DFT results

formula & symmetry & case & method & remark & result \\
\hline
TaC (tantalum(IV) carbide) & Fm-3m, cubic & randomly distributed substitutional W on Ta sites, Ta-site fraction 6%, overall site fraction 2.9/100 & PBEsol & - & rms displacement u$_{rms}$ of atoms from their lattice sites 0.01 Å; largest principal strain against the perfect crystal at equal volume (in any cell, uncertain by up to 2 points) 0.2 % \\
Al$_{6}$Re & Cmcm, orthorhombic & site-exchange disorder, LRO parameter 0.75, ordered = 1, random = 0 & PBEsol & the perfect host distorts too & rms displacement u$_{rms}$ of atoms from their lattice sites 0.26 Å; largest principal strain against the perfect crystal at equal volume (in any cell, uncertain by up to 2 points) 1.6 % \\
RuAl (ruthenium monoaluminide) & Pm-3m, cubic & randomly distributed substitutional W on Al sites, Al-site fraction 6%, overall site fraction 2.8/100 & PBEsol & - & rms displacement u$_{rms}$ of atoms from their lattice sites 0.02 Å; largest principal strain against the perfect crystal at equal volume (in any cell, uncertain by up to 2 points) 0.2 % \\
ZrSi$_{2}$ (zirconium disilicide) & Cmcm, orthorhombic & randomly distributed substitutional Zr on Si sites, Si-site fraction 4%, overall site fraction 2.9/100 & PBEsol & many defects may have changed form on relaxing & rms displacement u$_{rms}$ of atoms from their lattice sites 0.18 Å; largest principal strain against the perfect crystal at equal volume (in any cell, uncertain by up to 2 points) 1.2 % \\
TaN (tantalum(III) nitride) & P-6m2, hexagonal & randomly distributed substitutional H on N sites, N-site fraction 6%, overall site fraction 2.9/100 & PBEsol & - & rms displacement u$_{rms}$ of atoms from their lattice sites 0.04 Å; largest principal strain against the perfect crystal at equal volume (in any cell, uncertain by up to 2 points) 0.1 % \\
CoSi (cobalt monosilicide) & P2$_{1}$3, cubic & C atoms dispersed at random in the lattice interstices, 3.1 defects per 100 lattice sites & PBEsol & the interstitials may not be on their most stable site & rms displacement u$_{rms}$ of atoms from their lattice sites 0.10 Å; largest principal strain against the perfect crystal at equal volume (in any cell, uncertain by up to 2 points) 0.7 %; average number of silicon atoms coordinating an interstitial 3.1; average number of cobalt atoms coordinating an interstitial 3.1 \\
Al$_{3}$Sc (scandium trialuminide) & Pm-3m, cubic & randomly distributed Sc vacancies, Sc-site fraction 48%, overall site fraction 12.0/100 & PBEsol & - & rms displacement u$_{rms}$ of atoms from their lattice sites 0.12 Å; largest principal strain against the perfect crystal at equal volume (in any cell, uncertain by up to 2 points) 0.4 % \\
CuAl$_{2}$ (copper dialuminide) & I4/mcm, tetragonal & O atoms dispersed at random in the lattice interstices, 11.9 defects per 100 lattice sites & PBEsol & a cell changed shape, which a film might not allow & rms displacement u$_{rms}$ of atoms from their lattice sites 0.10 Å; largest principal strain against the perfect crystal at equal volume (in any cell, uncertain by up to 2 points) 3.6 %; average number of aluminum atoms coordinating an interstitial 4 \\
Al$_{3}$Zr (zirconium trialuminide) & I4/mmm, tetragonal & O atoms dispersed at random in the lattice interstices, D0₂₃-type, 2.9 for every 100 host lattice sites & PBEsol & - & rms displacement u$_{rms}$ of atoms from their lattice sites 0.07 Å; largest principal strain against the perfect crystal at equal volume (in any cell, uncertain by up to 2 points) 0.9 %; average number of aluminum atoms coordinating an interstitial 3; average number of zirconium atoms coordinating an interstitial 1 \\
CoSi2 & Fm-3m & randomly placed B atoms on Si sites, 2.9 per 100 lattice sites, or 4% of the Si sites & PBEsol & - & rms displacement u$_{rms}$ of atoms from their lattice sites 0.19 Å; largest principal strain against the perfect crystal at equal volume (in any cell, uncertain by up to 2 points) 0.7 % \\
Mo2N & I41/amd & randomly placed Si atoms on Mo sites, 6.2 per 100 lattice sites, or 9% of the Mo sites & PBEsol & the perfect host distorts too; even the perfect host changes shape in PBEsol, so it may not keep this structure; a cell changed shape, which a film might not allow & rms displacement u$_{rms}$ of atoms from their lattice sites 0.16 Å; largest principal strain against the perfect crystal at equal volume (in any cell, uncertain by up to 2 points) 3.4 % \\
RhSi & P213 & randomly placed Rh vacancies, 6.2 per 100 lattice sites, or 12% of the Rh sites & PBEsol & - & rms displacement u$_{rms}$ of atoms from their lattice sites 0.11 Å; largest principal strain against the perfect crystal at equal volume (in any cell, uncertain by up to 2 points) 0.2 % \\
Ti$_{5}$Si$_{3}$ (pentatitanium trisilicide) & P6$_{3}$/mcm, hexagonal & randomly distributed substitutional Ti on Si sites, Si-site fraction 17%, overall site fraction 6.2/100 & PBEsol & - & rms displacement u$_{rms}$ of atoms from their lattice sites 0.11 Å; largest principal strain against the perfect crystal at equal volume (in any cell, uncertain by up to 2 points) 0.7 % \\
Al$_{2}$Ti & Cmmm, orthorhombic & randomly distributed Ti vacancies, Ti-site fraction 19%, overall site fraction 6.2/100 & PBEsol & - & rms displacement u$_{rms}$ of atoms from their lattice sites 0.06 Å; largest principal strain against the perfect crystal at equal volume (in any cell, uncertain by up to 2 points) 1.1 % \\
TiN & Fm-3m & randomly placed Al atoms on Ti sites, 12.0 per 100 lattice sites, or 24% of the Ti sites & PBEsol & - & rms displacement u$_{rms}$ of atoms from their lattice sites 0.06 Å; largest principal strain against the perfect crystal at equal volume (in any cell, uncertain by up to 2 points) 0.2 % \\